{"formula": "tetragonal Y₄ScS₄", "sg": "I4/m", "xc": "DFT (r2SCAN)", "L*": 80, "a*": 3, "yellowness (b*)": 15, "C* value in CIELAB color space": 15}